GeSi5N8 (R-3m), -0.75% biaxial strain in the (0001) plane
functional: HSE06@PBE
calculated E_gap: 3.84 eV

STeW (P-3m1)
functional: WC
calculated E_gap: 0.19 eV